formula, system, theory, remark, A_iso(¹¹⁵In) [MHz], b(¹¹⁵In) (A∥ = a + 2b) [MHz]
cubic indium oxide, "defect pair of Mg at the In position and N at the O position, charge +2, spin 1, on the In site with 6 O at a mean 2.19 Å, about C1 symmetry, nucleus: In with 5 O at 2.07 to 2.19 Å, 3.07 Å from the atom with the most spin", DD-PBE0 on HSE06 geometries, the isotropic part lacks core polarization, -9.54, 0.59